Calculations on Cr on Pb's site in galena (PbS) in Fm-3m with r2SCAN+rVV10 yield a Bader charge on Cr for defect charge state q = +1 of 1.44 e and a Bader charge on Cr for defect charge state q = 0 of 1.24 e.
With r2SCAN+rVV10, we obtain for interstitial Cr in ZnTe in F-43m (remark: the guest may have taken a host atom's site) a Bader charge on Cr for defect charge state q = -1 of 0.70 e.